* BaCaGaGeN in #11: r2SCAN elastic stiffness C44 30.2 GPa, elastic stiffness C55 33.2 GPa, elastic stiffness C66 35.6 GPa, elastic stiffness C15 5.9 GPa, elastic stiffness C25 -2.5 GPa, elastic stiffness C35 17.4 GPa